DFT results

Calculations on the gas-phase electron-impact dissociative ionization Mn(CF₃)(CO)₄ + e⁻ → CF₃⁺ + Mn(CO)₄ + 2e⁻ with B2GP-PLYP-D3(BJ)//ωB97X-D3(BJ) (remark: not checked against measurements; a ground state's spin is unsure; spin-contaminated) yield a 0 K thermochemical threshold energy of 11.98 eV.
Calculations on the aqueous species Ge(GeH₃)(OH)₂–OGeH₃ (before reaction begins at the bond denoted by the dash) with ωB97M-V/SMD//B3LYP-D4 yield a Ge–O(leaving group) Wiberg bond index of 0.76, an intrinsic atomic orbital (IAO) charge on the Ge center of 1.36 e, a leaving O atom charge (IAO) of -0.95 e, a HOMO eigenvalue of -9.857 eV and an orbital energy of the possibly diffuse LUMO of 0.754 eV.
Calculations on the complex formed by a fluorine dopant on an oxygen site and a phosphorus dopant on a silicon site (F_O–P_Si) in zircon (ZrSiO₄) (charge -1, spin 1/2, about C1 symmetry, nucleus: F with 2 Zr at 2.10 to 2.18 Å, 3 O at 2.32 to 2.40 Å and 1 P at 2.40 Å, part of the defect, 2.18 Å from the atom with the most spin) with HSE (remark: this charge is never the stable one) yield a net unpaired spin inside the atomic Voronoi polyhedron of 0.059 electrons and a Np↑ − Np↓ in the atom's PAW sphere of 0.009 electrons.
Calculations on the complex formed by an aluminum dopant on a hafnium site and an aluminum dopant on a hafnium site (Al_Hf–Al_Hf) in ordered Hf₀.₅Zr₀.₅O₂ [Pc] (polar orthorhombic phase, Hf and Zr in alternate (001) planes, charge -1, spin 1/2, about C1 symmetry, nucleus: O with 1 Al at 2.03 Å, 1 Hf at 2.05 Å, 1 Zr at 2.18 Å and 1 O at 2.24 Å, 2.24 Å from the atom with the most spin) with DD-PBE0 on HSE06 geometries (remark: this charge is never the stable one) yield an a_iso(¹⁷O) of -61.1 MHz, an electron–nuclear dipolar coupling constant T for ¹⁷O (A∥ = A_iso + 2T) of -40.2 MHz, a ¹⁷O CQ of -2.80 MHz and a net unpaired spin inside the atomic Voronoi polyhedron of 0.242 electrons.